Calculated properties

Formula, Symmetry, Case, Method, Result
Mg7Be8InS16, P2, -, r2SCANh, magnetic moment 0.00 μB per atom
Mn2InSbO6, R3, elements: metals, r2SCAN+U, lowest formation energy of an AB + BA antisite defect pair 0.01 eV
NaY11Zr3TcO24, P1, -, hybrid DFT (HSE06), theoretical band gap 2.99 eV
Ni3Al2GeSe4, P63/mmc, -, r2SCAN+rVV10, volumetric mass density 5.29 g/cm³; energy relative to competing phases 189 meV per atom; cohesive energy Ec 4.18 eV/atom; density of states at the Fermi level 0.14 per eV per atom
Cs4AsSe4, P-1, -, r2SCAN+rVV10, average volume per atom 39.0 Å³/atom
Ti3VIr2O, Fd-3m, -, DFT (r2SCAN), K0 240 GPa
CaHf2TiRu4, R-3m, -, DFT (r2SCAN), magnetic moment 0.00 μB per atom
Cs15KLi16Co7O28(CO4), P1, -, r2SCAN+U, magnetic moment 0.07 μB per atom